Calculated properties

We ran MACE-MPA-0+D3(BJ) (machine-learned potential) on NbHfSrNaO6 [F-43m] and found that its formation energy from the elements is -3.1 eV/atom.

When Zn6MgSe5Te2 [R3m] is calculated with AM05, the calculated E_gap is 0.4 eV.

When PtPd2Ni6 intermetallic [C2/m] is calculated with PBEsol, the V/N is 12 A^3/atom.

We ran r²SCAN on Sc3Ga intermetallic [Pm-3m] and found that its elastic stiffness coefficient c44 is 43.95 GPa, its isotropic Poisson ratio (VRH) is 0.267, its polycrystalline longitudinal sound velocity is 5.319 km/s, its transverse wave speed c_T in a polycrystalline solid is 3.001 km/s and its θ_D from elastic constants is 360.0 K.